Task: estimate the r²SCAN+rVV10 result for Nb substituting for Ni in L12 Ni3Ge (space group Pm-3m) (1 in 24).
Answer: density of states within about 0.4 eV of the Fermi level 0.655 states/eV per atom

Q: What does GGA-PBEsol give for a neutral Y antisite on the Cu site in tetragonal Y₂Ni₄CuP₃ (space group P4̄m2, no. 115) (40-atom supercell)?
A: The density of states within about 0.4 eV of the Fermi level is 0.505 states/eV per atom.

Task: estimate the HSE06 hybrid DFT result for substitutional In on the Al site in orthorhombic Cr₄AlB₆ (space group Cmmm, no. 65) (1/4 substitution).
Answer: density of states within about 0.4 eV of the Fermi level 0.241 states/eV per atom

Task: estimate the r²SCAN+SOC result for tetragonal HfRh₄Ga₃ (space group P4/mmm, no. 123).
Answer: density of states within about 0.4 eV of the Fermi level 0.343 states/eV per atom

Q: What does GGA-PBEsol give for substitutional Sn on the Ge site in cubic Pd₇Ge (space group Fm3̄m, no. 225) (1/4 substitution)?
A: The density of states within about 0.4 eV of the Fermi level is 1.117 states/eV per atom.

Task: estimate the DFT-LDA result for Hf substituting for Zr in ZrNiAl (space group P-62m) (1 in 9).
Answer: density of states within about 0.4 eV of the Fermi level 0.567 states/eV per atom

Task: estimate the DFT-LDA result for O substituting for S in 1T-TaS2 (space group P-3m1) (5.56% O) (remark: doubtful: the cells may differ in a second way, such as a distortion that only some of them made, so their differences needn't come from the stated change).
Answer: density of states within about 0.4 eV of the Fermi level 0.395 states/eV per atom

Q: What does SOGGA give for Te substituting for Sb (next to 5 In and 1 Sb) in In3AsSb2 (space group Cm) (1 in 8)?
A: The density of states within about 0.4 eV of the Fermi level is 0.371 states/eV per atom.

Q: What does AM05 give for substitutional Pt on the Co site (site 5 of 5) in trigonal Fe₂Co₅Ni₃ (space group P3m1, no. 156) (20% Pt doping)?
A: The density of states within about 0.4 eV of the Fermi level is 1.374 states/eV per atom, the spin polarisation near the Fermi level is -46.23 %, the net spin moment of the cell is 13.54 μB and the largest spin moment on one atom is 2.431 μB.

Q: What does HSE06 hybrid DFT give for a neutral O interstitial in tetragonal Pd₂AuSn (space group P4/mmm, no. 123) (32-atom supercell)?
A: The density of states within about 0.4 eV of the Fermi level is 0.320 states/eV per atom.

Task: estimate the TM result for tetragonal InAlSe₂ (space group I4/mcm, no. 140).
Answer: density of states within about 0.4 eV of the Fermi level 0.118 states/eV per atom

Task: estimate the optB88-vdW result for substitutional Ca on the Ba site in orthorhombic BaCoSi₂ (space group Pmmn, no. 59) (1/8 substitution).
Answer: density of states within about 0.4 eV of the Fermi level 0.543 states/eV per atom

Task: estimate the GGA-PBEsol result for orthorhombic Fe₅Al₆ (space group Immm, no. 71).
Answer: density of states within about 0.4 eV of the Fermi level 0.864 states/eV per atom, spin polarisation near the Fermi level -42.05 %, shear modulus (Hill average) 68.88 GPa, Young's modulus (Hill average) 179.3 GPa, largest spin moment on one atom 1.813 μB and Poisson's ratio (Hill average) 0.301

Task: estimate the AM05 result for rhombohedral Ta₃V₃FeIr (space group R3, no. 146).
Answer: density of states within about 0.4 eV of the Fermi level 0.799 states/eV per atom

Task: estimate the r2SCAN meta-GGA result for substitutional Ga on the In site in rhombohedral CaInB₂O₆ (space group R3̄, no. 148) (1/4 substitution).
Answer: density of states within about 0.4 eV of the Fermi level 0.463 states/eV per atom

Task: estimate the HSE06 hybrid DFT result for substitutional Cr on the Mo site in monoclinic Nb₄MoSi₃ (space group C2/c, no. 15) (1/4 substitution).
Answer: density of states within about 0.4 eV of the Fermi level 0.460 states/eV per atom